DFT results

We ran r2SCAN-L on the (111) surface of Mg3Ga (space group Pm-3m) (5.0 Å film) and found that its work function φ is 3.9 eV. When the (110) facet of intermetallic SrCa2Au (space group P4mm) (8.0 Å film) is calculated with LDA, the work function φ is 1.9 eV. We ran r²SCAN on the (100) surface of W7Mo5 (space group C2/m) (13.3 Å film) and found that its work function φ is 4.7 eV. When the (110) facet of intermetallic Sr3Cu2In4 (space group C2/m) (8.6 Å film) is calculated with PBEsol (remark: doubtful: the cells may differ in a second way, such as a distortion that only some of them made, so their differences needn't come from the stated change), the work function φ is 3.2 eV. We ran HSE03 on a thin film exposing the (110) face of intermetallic MgInSnBi (about 7 Å thick (on the ordered crystal's own axes), with Cd for the outermost In) (remark: doubtful: this k-mesh is coarse for a metal) and found that its work function φ is 4.2 eV. When the (110) facet of intermetallic Ti2FeIr (space group P4/mmm) (4.2 Å film) is calculated with PBEsol, the work function φ is 4.4 eV. We ran HSE06 on the (100) surface of Hf2CoGe2 (space group P4/mbm) (9.3 Å film) and found that its work function φ is 3.9 eV. We ran AM05 on the (101) facet of intermetallic Ru2CuAl3 (space group P4/mmm) (11.4 Å film) and found that its work function φ is 3.7 eV. When a (110) film of MgZrZn2 (about 12 Å thick) is calculated with HSE06, the work function φ is 4.4 eV. When the (110) facet of intermetallic V4CrCo (space group P4/mmm) (4.1 Å film) is calculated with LDA, the work function φ is 4.8 eV. We ran HSE06 on the (100) facet of intermetallic Nb8V2Mo (space group C2/m) (22.6 Å film) and found that its work function φ is 4.1 eV. We ran r2SCAN+SOC on the (10-11) facet of intermetallic La4InGa2 (space group R-3m) (13.4 Å film) and found that its work function φ is 2.7 eV.